Simulation summary

r2SCAN+D3(BJ) run on ordered In₀.₇₅Ga₀.₂₅Te₀.₅S₀.₅ (space group Pm) finished: density = 5.124 g/cm³, nearest-neighbor distance averaged over all atoms = 2.595 Å, unit-cell parameter a = 7.005 Å, b-axis length = 4.033 Å, c-axis lattice parameter = 8.720 Å, cell angle beta (conventional cell) = 105.2 °
HSE06 hybrid DFT run on ordered Ta₁.₂₅Nb₀.₇₅O₃ (space group P1) finished: density = 8.425 g/cm³, nearest-neighbor distance averaged over all atoms = 2.015 Å, unit-cell parameter a = 6.699 Å, b-axis length = 6.699 Å, c-axis lattice parameter = 6.715 Å, Nb–neighbour distance averaged over the 5 closest atoms = 2.172 Å
r2SCAN meta-GGA run on ordered Hf₀.₅Zr₁.₅Se₃ (space group R3) finished: density = 6.514 g/cm³, nearest-neighbor distance averaged over all atoms = 2.711 Å, unit-cell parameter a = 6.530 Å, c-axis lattice parameter = 19.18 Å, Hf–neighbour distance averaged over the 6 closest atoms = 2.707 Å, Zr–neighbour distance averaged over the 6 closest atoms = 2.722 Å
r2SCAN meta-GGA run on Mg3PdAl3Sn2 (space group P-62m) finished: density = 4.599 g/cm³, nearest-neighbor distance averaged over all atoms = 2.681 Å, unit-cell parameter a = 7.134 Å, c-axis lattice parameter = 4.077 Å, Sn–neighbour distance averaged over the 9 closest atoms = 2.963 Å
r2SCAN meta-GGA run on ordered Mg₀.₅Zn₀.₅Hf₂O₅ (space group Amm2) finished: density = 7.594 g/cm³, nearest-neighbor distance averaged over all atoms = 2.007 Å, unit-cell parameter a = 10.43 Å, b-axis length = 3.937 Å, c-axis lattice parameter = 10.27 Å, Mg–neighbour distance averaged over the 6 closest atoms = 2.143 Å
r2SCAN meta-GGA run on ordered Ga₀.₅Al₀.₁₂₅In₀.₃₇₅As₀.₇₅Sb₀.₂₅ (space group Cm) finished: density = 5.286 g/cm³, nearest-neighbor distance averaged over all atoms = 2.533 Å, unit-cell parameter a = 14.59 Å, b-axis length = 8.415 Å, c-axis lattice parameter = 8.394 Å, cell angle beta (conventional cell) = 125.0 °
HSE06 hybrid DFT run on MgHgZn2Te3Se (space group P1) finished: density = 5.659 g/cm³, nearest-neighbor distance averaged over all atoms = 2.598 Å, unit-cell parameter a = 6.235 Å, b-axis length = 6.240 Å, c-axis lattice parameter = 7.564 Å, Te–neighbour distance averaged over the 4 closest atoms = 2.734 Å
r2SCAN meta-GGA run on ordered Ba₀.₅Sr₀.₅CuGe₃ (space group Amm2) finished: density = 6.357 g/cm³, nearest-neighbor distance averaged over all atoms = 2.672 Å, unit-cell parameter a = 6.365 Å, b-axis length = 6.403 Å, c-axis lattice parameter = 10.10 Å, Sr–neighbour distance averaged over the 18 closest atoms = 3.449 Å